LC-ωPBE-D3(BJ)/SMD//B3LYP-D4 gives the aqueous cleavage of the Si-O bond of Si(OSiH3)(OH)2-OSiH3 (a cluster model of SiO2) by F⁻ (no further explicit waters, etchant at 1 mol/L, associative path) (remark: this method missed its lab check; with so few waters the separated reactants lie too high, so the etchant seems too reactive) a free energy of the pre-reaction complex with respect to the isolated reactants at 25 °C of -37.1 kJ/mol, a ΔG of TS1 for Si-F bond formation at 25 °C with respect to the separate reactants of -16.2 kJ/mol, a relative Gibbs energy of the intermediate adduct (25 °C, separated reactants taken as zero) of -43.0 kJ/mol, a G<sub>rel</sub>(TS2) at 25 °C (Si–O bond rupture, isolated reactants = 0) of 3.2 kJ/mol and a ΔG of the product complex vs. separated reactants (25 °C) of -25.0 kJ/mol.